crystal & case & functional & work function [eV] \\
\hline
Hf2IrCo2 & (100) surface slab, about 10 Å thick (on the ordered crystal's own axes) & PBEsol & 3.67 \\
AuAg8 & (110) surface slab, about 12 Å thick ({100} on the underlying cubic axes) & HSE06 & 4.12 \\